Crystal, Symmetry, System, Functional, Remark, Result
PNO, P32, "C substituting for N, 16.7% C", HSE06, -, theoretical max. energy gap near EF 3.328 eV; theoretical electronic gap between occupied and empty levels 1.957 eV; net spin magnetization integrated over the cell 1 μ_B; maximum site-projected spin moment 0.421 μ_B
CuAgMg, P4/nmm, -, PBEsol, -, V/N 16 Å^3/atom
Ga3Rh4Hf, P4/mmm, "point defect Zn_Ga (site 2 of 3), on 1 of 12 sublattice sites", HSE06, -, energy of substitution 0.1 eV
Rh2LaSrN2, P-4m2, "neutral point defect V_Sr, periodic cell with 24 atoms", r2SCAN, -, mean outward relaxation of the nearest neighbours around the defect 0.036 angstrom; largest host-atom relaxation distance 0.141 angstrom
Cd5ZnSe5Te, P1, "S substituting for Se (site 2 of 5), 1 in 10", LAK, doubtful: it includes the strain energy of another functional's geometry, energy of substitution -0.2 eV
orthorhombic CaGe2O5, -, "point defect Fe_Ge (6-fold site), on 1 of 8 sublattice sites", r2SCAN+rVV10, -, theoretical max. energy gap near EF 1.206 eV; theoretical electronic gap between occupied and empty levels 0.000 eV
VCrPd6, P4/mmm, -, HSE06, -, DOS within ~0.4 eV of EF 0.515 states/eV per atom; spin polarisation near the Fermi level 20.77 %; maximum site-projected spin moment 3.584 μ_B
VWFe2, P4/mmm, "(110) surface, 7.8 Å film", PET-OMat-S (machine-learned potential), -, surface energy 2.8 J m⁻²
V2Nb3C2N3, P3m1, "neutral antisite vanadium on the Nb sublattice (site 3 of 3), 40-atom supercell, elemental reference states", HSE06, doubtful: it includes the strain energy of another functional's geometry, ΔEf 0.4 eV
NbHfBa2O6, Fm-3m, -, PBEsol, -, DOS within ~0.4 eV of EF 0.227 states/eV per atom; arithmetic mean of the Voigt and Reuss shear moduli 97.36 GPa; Young's modulus (Voigt–Reuss–Hill average) 247.5 GPa; stiffness matrix element C11 352.5 GPa; stiffness matrix element C12 94.23 GPa; stiffness matrix element C44 80.48 GPa
Sc2In2GaN5, Immm, "neutral F interstitial, 30-atom cell", r2SCAN, -, theoretical max. energy gap near EF 0.653 eV; theoretical electronic gap between occupied and empty levels 0.000 eV
TaN, I41md, "(110) surface, 17.4 Å film", r2SCAN, -, electron affinity 2.6 eV
NiHf2GeSi, C2/m, "(010)-oriented surface, 7.7 Å thick film", HISS, -, theoretical band-gap energy 0.0 eV
Ga4N3P, I-42m, "neutral point defect P_N (site 2 of 2), 32-atom supercell, elemental reference states", WC, doubtful: it includes the strain energy of another functional's geometry, ΔEf 2.0 eV
Cs2K2NiO4, Cm, -, optPBE-vdW, doubtful: it includes the strain energy of another functional's geometry, heat of formation -1.2 eV per atom
Ga3NPSb, Cm, "(010) surface, 3.7 Å film", HSE06, doubtful: it includes the strain energy of another functional's geometry, surface energy 0.3 J m⁻²
Al3CuNiCo, P4mm, -, r2SCAN, -, net magnetization 0.1 μB per atom
Al2S2Se, I41md, -, r2SCAN, -, bulk modulus B0 33 GPa
NbRh5Si, P4/mmm, "neutral Rh-on-Si antisite, 28-atom cell, from the pure elements", PET-OMat-S (machine-learned potential), -, ΔEf 4.0 eV
silver arsenate (Ag3AsO4), P-1, "neutral point defect V_Ag (site 1 of 4), 32-atom supercell, elemental reference states", AM05, doubtful: it includes the strain energy of another functional's geometry, ΔEf 0.2 eV
Ti3Ta2Nb2N7, Cm, "neutral Ta vacancy (site 1 of 2), 42-atom cell", HSE06, -, DOS within ~0.4 eV of EF 0.287 states/eV per atom
RhAsS, Pmn21, -, PBEsol+DMFT, -, largest screened d-shell local moment in the paramagnetic phase 0.017 μ_B; largest instantaneous d-shell magnetic moment 1.178 μ_B
Al3Ni2PdHf3, P-62m, "(10-10)-oriented surface, 18.0 Å thick film", HSE12, doubtful: it includes the strain energy of another functional's geometry, surface energy 2.4 J m⁻²
ZnMg2O3, Cmc21, -, SevenNet-l3i5 (machine-learned potential), -, heat of formation -2.2 eV per atom